Computed values

At the DFT (r2SCAN) level, the (101) NbV4Pt5 surface (space group P4/mmm) (10.7 Å thick layer) (remark: doubtful: the cells may differ in a second way, such as a distortion that only some of them made, so their differences needn't come from the stated change) shows an E_surf of 2.7 J/m2. According to DFT (LDA), the (100) Cd3Zn2S5 surface (space group Imm2) (7.9 Å thick layer) has a valence band maximum below the vacuum level of 6.1 eV. According to DFT-PBEsol, Cd3Hg3S4Se2 (space group P1) has a calculated electronic band gap of 0.0 eV. According to vdW-DF-cx, La6CuAuAl6Si4 (space group P-62m) has a calculated electronic band gap of 0.0 eV. At the DFT (r2SCAN) level, the (010) TaPd6Cu5 surface (space group Cmmm) (11.8 Å thick layer) shows an average nearest-neighbor distance ⟨dNN⟩ of 2.596 angstrom, a film thickness measured between the outermost atomic centers of 9.866 angstrom and a separation of the closest pair of atoms of 2.556 angstrom. At the rVV10 level, Hf2Nb2SeS3Te4 (space group P1) shows a volume per atom of 26 Å^3/atom. At the HSE12s level, a copper-for-gold substitution (CuAu) in Au12Ge (space group Im-3) (sublattice concentration 1/24) shows a density of states within about 0.4 eV of the Fermi energy of 0.299 states/eV per atom. According to N12-SX, a free-standing 2D crystal of CoTeBr (space group C2/m) (1-layer) has a calculated direct band gap of 2.188 eV. According to DFT-PBEsol, a strontium-for-yttrium substitution (SrY) in LaYO3 (space group R-3) (sublattice concentration 1/6) has a net spin magnetisation per cell of 0.979 μ_B and a largest local spin magnetic moment μ_spin of 0.131 μ_B. At the DFT-PBEsol level, In4AlP4Sb (space group Imm2) (remark: doubtful: the gap is so narrow that the bands may be inverted) shows a mh* (harmonic average over directions) of 0.107 m0. According to PET-OMat-S (machine-learned potential), Sc4BiTe2S (space group Pmmm) has a bulk modulus B of 66 GPa. According to hybrid DFT (HSE06), a mercury-for-indium substitution (HgIn) in B1 InAs (sublattice concentration 1/16) (remark: doubtful: this method may have relaxed the cell to another structure than the given one) has a substitution energy of 0.5 eV. According to optB88-vdW, the (110) Hf3TaRh2 surface (space group P4/mmm) (9.2 Å thick layer) has a work function φ of 3.8 eV. According to GAM, Na3LiB4C4 (space group P-6m2) (remark: doubtful: the gap is so narrow that the bands may be inverted) has a me* of 0.30 m0. According to r2SCAN+rVV10, Mo3WO12 (space group Cm) has a ρ of 5.612 g/cc, an average nearest-neighbor distance ⟨dNN⟩ of 1.767 angstrom, a lattice constant a of 7.732 angstrom, a unit cell dimension b of 7.406 angstrom, a cell length c of 7.203 angstrom and a lattice parameter β (conventional cell) of 107.8 °. According to SCAN0, a neutral missing oxygen atom (VO) in La2ZnPtO6 (space group R-3) (30 atoms/cell) has a calculated largest spacing between adjacent energy levels near the Fermi level of 3.683 eV and a calculated HOMO-LUMO energy gap ΔEHL of 3.683 eV. According to hybrid DFT (HSE06), GdO2 (space group C2/m) has a calculated largest spacing between adjacent energy levels near the Fermi level of 5.454 eV, a calculated HOMO-LUMO energy gap ΔEHL of 5.454 eV and a largest local spin magnetic moment μ_spin of 6.926 μ_B. According to GFN1-xTB (tight binding), Nb3PS6 (space group P21/m) has a density of states within about 0.4 eV of the Fermi energy of 0.827 states/eV per atom. At the DFT (r2SCAN) level, a neutral Ba vacancy (14-fold site) in Ba5Ge2Bi (space group I4/mcm) (32-atom cell) shows an average outward displacement of the defect's nearest neighbors of -0.081 angstrom and a maximum change in position of a host atom of 0.299 angstrom. At the r2SCAN+rVV10 level, a carbon-for-nitrogen substitution (CN) (next to 1 Y and 5 Zr) in YZr2N3 (space group I4/mmm) (sublattice concentration 1/15) shows a density of states within about 0.4 eV of the Fermi energy of 0.236 states/eV per atom. According to DFT (r2SCAN), P substituting for Zn (site 1 of 2) in Zn3V2O8 (space group Cmce) (1 in 6) has a substitution energy of 2.7 eV. At the optB88-vdW level, the (100) TlAuI6 surface (space group C2/m) (14.7 Å thick layer) shows a CBM depth below vacuum of 5.2 eV. According to hybrid DFT (HSE06), the (111) Mn3Rh surface (space group Pm-3m) (10.3 Å thick layer) (remark: doubtful) has a work function φ of 4.8 eV. According to DFT (LDA), a zinc-for-indium substitution (ZnIn) in InGaSb2 (space group I-42d) (sublattice concentration 1/8) (remark: doubtful: it includes the strain energy of another functional's geometry) has a substitution energy of 0.3 eV. At the DFT-PBEsol level, the (001) CrRh2 surface (space group I4_1/amd) (22.6 Å thick layer) shows an average nearest-neighbor distance ⟨dNN⟩ of 2.607 angstrom, a film thickness measured between the outermost atomic centers of 20.68 angstrom and a separation of the closest pair of atoms of 2.585 angstrom. At the hybrid DFT (HSE06) level, the (0001) Ag2Cu3 surface (space group R-3m) (10.7 Å thick layer) (remark: doubtful: it includes the strain energy of another functional's geometry) shows an E_surf of 0.7 J/m2. According to rVV10, PbMnBr4 (space group P2/m) (remark: without LO-TO splitting) has a maximum zone-center phonon frequency (no LO-TO splitting) of 168 cm⁻¹. At the DFT-PBEsol level, Hf2Nb2CN3 (space group P2/m) shows an E_f of -1.3 eV/atom. At the r2SCAN+rVV10 level, a neutral missing nickel atom (VNi) in MnNi2Zn (space group Fm-3m) (pure-element reservoirs, 32-atom supercell) shows a ΔEf of 1.4 eV. According to DFT (LDA), the (100) surface of Cd4HgO5 (space group C2/m) (19.3 Å film) (remark: doubtful: it includes the strain energy of another functional's geometry) has an E_surf of 1.5 J/m2. In experiments on Ta2O5 (phase not stated), the band gap is 4.0 eV. According to HISS+SOC, Ta2O5 (space group Pmmn) has a calculated largest spacing between adjacent energy levels near the Fermi level of 4.517 eV and a calculated HOMO-LUMO energy gap ΔEHL of 4.517 eV. At the DFT (r2SCAN) level, a neutral Pd vacancy (site 3 of 4) in MgHf2Pd9 (space group P4/mmm) (24-atom cell) shows an average outward displacement of the defect's nearest neighbors of -0.037 angstrom and a maximum change in position of a host atom of 0.064 angstrom.